{"compound": "a-InGaZnO4 obtained at a quenching rate of 3 K ps⁻¹", "system": "Ga atom (bonded to 5 O at 1.85 to 2.04 Å), sample 5, generated by quenching, no defect introduced", "method": "LAK on r2SCAN geometries", "remark": "such values missed their lab check; a learned potential made the glass", "⁷¹Ga quadrupolar coupling constant C_Q [MHz]": 10.9}